Compound, Space group, Method, Result
tetragonal Mg2MoSe3, P4/nmm, r²SCAN+rVV10, volume per atom 21 Å³/atom
orthorhombic ordered Cd0.4Zn0.6O, Pmn21, r²SCAN, density ρ 6.72 g/cc; energy relative to competing phases 21 meV per atom; cohesive energy of the solid 3.54 eV per atom; Fermi-level density of states 0.01 per eV per atom
trigonal Li2NbN2F (01-12), P-3m1, r²SCAN, ionization energy 4.7 eV
Zr6Si, Fmmm, r²SCAN, density ρ 6.26 g/cc; energy relative to competing phases 31 meV per atom; cohesive energy of the solid 5.87 eV per atom; Fermi-level density of states 0.67 per eV per atom
SrPdF6, R-3, r²SCAN, volume per atom 13 Å³/atom
SrCuGaP2, Imma, r²SCAN, density ρ 4.83 g/cc; cohesive energy of the solid 3.74 eV per atom
tetragonal ScPtZn2, P4/mmm, r²SCAN, net magnetic moment μ 0.0 Bohr magnetons per atom
rhombohedral CaZrN2, R-3m, r²SCAN+rVV10, enthalpy of formation -1.8 eV per atom